[r2SCAN ΔSCF] amorphous SiO₂ film with TiN(001) top and bottom electrodes and 1.7 × 10¹⁴ cm⁻² of extra oxygen, N atom (bonded to 4 Ti at 1.95 to 2.08 Å; 2.2 Å from the defect's centre; in the electrode's outer plane) at a Ti vacancy (in the electrode's outer plane) in a stack (remark: atoms' shifts narrowly missed their lab check; one small model of the interface): N 1s CEBE (zero at EF, scale calibrated to one measured line) = 396.12 eV, N 1s core-level shift relative to the mean binding energy inside the defect-free electrode = -1.11 eV
[RPBE ΔSCF on r2SCAN+rVV10 geometries] adsorbate-free Mo(110), N atom (bonded to 2 C and Mo, and to Mo of the surface; one of 2 alike) of intact adsorbed Mo(NtBu)2(NMe2)2, surface coverage 0.65 nm⁻² (remark: its lab check passed, but had no case like this; at best metastable, as a reacted form is lower): BE(N 1s) relative to the Fermi edge with single-line experimental calibration = 398.58 eV
[r2SCAN ΔSCF on r2SCAN+rVV10 geometries] β-Si3N4(0001) with 6.0 NH2 and 6.0 NH per nm², surface N atom (bonded to H and Si, and to Ta of the adsorbate; accepting an H bond from N, donating an H bond to N; level with the adsorbate-free surface's top heavy atom) beside the adsorbed product of the step N-Ta(NtBu)(NEt2)2* + NH3 → N-Ta(NtBu)(NH2)(NEt2)* + HNEt2 (earlier: Ta(NtBu)(NEt2)3 binds at N-H and loses NEt2 as HNEt2), coverage 0.67 per nm² (remark: its lab check passed, but had no case like this; the product may have lower forms): BE(N 1s) relative to E_vac of the surface prior to adsorption (single-line experimental calibration) = 400.78 eV, N 1s core-level shift with respect to the substrate line = 0.36 eV, initial-state N 1s chemical shift referenced to the substrate signal = 0.40 eV, N 1s XPS shift due to final-state effects, measured from the substrate's own peak = -0.04 eV
[r2SCAN ΔSCF on r2SCAN+rVV10 geometries] bare (1̄11) surface of monoclinic ZrO₂, N atom (bonded to 2 C and Sn; one of 2 alike) of intact adsorbed Sn(NMe2)4, surface coverage 0.75 nm⁻² (remark: its lab check passed, but had no case like this): BE(N 1s) relative to E_vac of the surface prior to adsorption (single-line experimental calibration) = 402.32 eV
[HSE06 ΔSCF on r2SCAN+rVV10 geometries] amorphous Al2O3 with 7.2 OH per nm², N atom (bonded to 2 C and W; accepting an H bond from O) of intact adsorbed W(NtBu)2(NMe2)2, coverage 0.45 per nm² (remark: its lab check passed, but had no case like this; one small patch, and a learned potential made the glass; the surface is metastable, as it has a lower form; at best metastable, as a reacted form is lower): BE(N 1s) relative to E_vac of the surface prior to adsorption (single-line experimental calibration) = 402.86 eV
[PBEsol ΔSCF on r2SCAN geometries] TiN(001)/m-HfO₂(010)/TiN(001) (+3.7 O/nm²), N atom (bonded to 5 Ti at 2.09 to 2.27 Å and 1 La at 2.87 Å; bonded to the added La; in the electrode's outer plane) at La on Hf's site (2.8 Å into the monoclinic HfO2(010) from the electrode's outer plane) in a stack (remark: atoms' shifts narrowly missed their lab check; one small model of the interface): N 1s CEBE (zero at EF, scale calibrated to one measured line) = 396.89 eV, N 1s core-level shift relative to the mean binding energy inside the defect-free electrode = -0.48 eV, initial-state contribution to the N 1s core-level shift relative to the mean line position inside the electrode without the defect = -0.40 eV, screening contribution to the N 1s binding-energy shift, referenced to the average inside the electrode of the defect-free stack = -0.08 eV
[PBEsol ΔSCF on HSE06 geometries] SiO₂ on InGaZnO₄ (both amorphous), added N atom (bonded to 1 Si at 1.74 Å, 1 Ga at 1.94 Å, 1 Zn at 2.00 Å and 1 In at 2.17 Å; at the interface) at an O vacancy with added N (charge -1; at the interface) in a stack (remark: atoms' shifts narrowly missed their lab check; one small model of the interface; includes a wider rearrangement of the stack): N 1s core-level binding energy referenced to the a-InGaZnO₄ VBM (calibrated against one experimental line) = 395.55 eV
[PBEsol ΔSCF on r2SCAN+rVV10 geometries] Cl:Si₀.₅Ge₀.₅(100)-(2×1) with both atoms of every dimer singly Cl-terminated, N atom (in C8H24HfN4; bonded to 2 C and Hf; one of 3 alike) of reacted Hf(NMe2)4 (turned into C8H24ClHfN4 (with Cl from the slab, on Si)), surface coverage 0.82 nm⁻² (remark: its lab check passed, but had no case like this; one random arrangement of the alloy; other products may be lower): BE(N 1s) relative to E_vac of the surface prior to adsorption (single-line experimental calibration) = 402.93 eV
[PBEsol ΔSCF on r2SCAN+rVV10 geometries] bare AlN(10-10), surface N atom (bonded to 2 Al, and to C of the adsorbate; 0.1 Å above the adsorbate-free surface's top heavy atom) beside intact adsorbed W(CO)6, coverage 1.08 per nm² (remark: its lab check passed, but had no case like this; at best metastable, as a reacted form is lower; a bond of the surface opens): BE(N 1s) relative to E_vac of the surface prior to adsorption (single-line experimental calibration) = 401.74 eV, N 1s core-level shift with respect to the substrate line = 0.38 eV
[PBEsol ΔSCF on r2SCAN+rVV10 geometries] Ru(0001), with a full layer of H in fcc hollows, N atom (in C12H31MoN4, which has no bond to the surface; bonded to 2 C and Mo) of reacted Mo(NtBu)2(NMe2)2 (turned into C12H31MoN4 (with H from the slab, with no bond to the surface)), coverage 0.63 per nm² (remark: its lab check passed, but had no case like this; other products may be lower; a charge-transfer final state, so the main line may lie higher): BE(N 1s) relative to the Fermi edge with single-line experimental calibration = 398.92 eV
[PBEsol ΔSCF on r2SCAN+rVV10 geometries] hydroxylated monoclinic HfO₂(001) surface (7.6 bridging OH/nm²), N atom (in C12H29N3Ta; bonded to 2 C and Ta, and to Hf of the surface) of the adsorbed product of the step O-H* + Ta(NtBu)(NEt2)3 → O-Ta(NtBu)(NEt2)2* + HNEt2, surface coverage 0.95 nm⁻² (remark: its lab check passed, but had no case like this; the product may have lower forms): BE(N 1s) relative to E_vac of the surface prior to adsorption (single-line experimental calibration) = 402.89 eV
[r2SCAN ΔSCF] amorphous Al₂O₃ layer between (110)-oriented molybdenum electrodes with an additional 6.2 oxygen atoms per square nanometre, added N atom (bonded to 1 Al at 1.85 Å and 3 Mo at 1.97 to 2.04 Å; 1.0 Å outside the electrode's outer plane) at N on O's site (1.0 Å outside the electrode's outer plane) in a stack (remark: atoms' shifts narrowly missed their lab check; one small model of the interface; the stack has a lower, rebuilt form; includes a wider rearrangement of the stack; atoms move off their sites; the oxide's binding energies are probably too high): N 1s CEBE (zero at EF, scale calibrated to one measured line) = 396.30 eV
[PBEsol ΔSCF on r2SCAN+rVV10 geometries] (111)-oriented TiN with one NH on every N site of the next growth layer, surface N atom (bonded to H and 3 Ti, and to Zn of the adsorbate; 0.1 Å above the adsorbate-free surface's top heavy atom; one of 2 alike) beside the adsorbed product of the step N-H* + ZnEt2 → N-ZnEt* + C2H6, surface coverage 1.08 nm⁻² (remark: its lab check passed, but had no case like this; an idealized termination; the product may have lower forms): BE(N 1s) relative to the Fermi edge with single-line experimental calibration = 397.00 eV, N 1s core-level shift with respect to the substrate line = -0.44 eV
[PBEsol ΔSCF on r2SCAN+rVV10 geometries] adsorbate-free Pd(111), N atom (in H6NSi3; bonded to 3 Si, and to Pd of the surface) of reacted trisilylamine (split into H6NSi3 (on Pd) and 3 × H (on Pd)), surface coverage 0.95 nm⁻² (remark: its lab check passed, but had no case like this; other products may be lower): BE(N 1s) relative to the Fermi edge with single-line experimental calibration = 397.23 eV
[r2SCAN ΔSCF on r2SCAN+rVV10 geometries] clean (110) surface of In₀.₅Ga₀.₅As, N atom (bonded to 2 H and N, and to Ga of the surface) of intact adsorbed N2H4, surface coverage 0.69 nm⁻² (remark: its lab check passed, but had no case like this; the alloy is an ordered stand-in): BE(N 1s) relative to E_vac of the surface prior to adsorption (single-line experimental calibration) = 405.71 eV
[r2SCAN ΔSCF on r2SCAN+rVV10 geometries] adsorbate-free W(110), N atom (in H3N2; bonded to 2 H and N, and to W of the surface) of the adsorbed product of the step N2H4 → NHNH2* + H* (N2H4 dissociates at a bond to H), surface coverage 0.88 nm⁻² (remark: its lab check passed, but had no case like this; the product may have lower forms): BE(N 1s) relative to the Fermi edge with single-line experimental calibration = 400.62 eV